Calculated properties

formula, symmetry, method, remark, DOS within ~0.2 eV of EF [states/eV per atom], spin polarization near the Fermi level [%], maximum local spin moment [μB]
Ag2Fe2SeTe3, C2, HISS, not the ground state, 0.227, 99.58, 3.547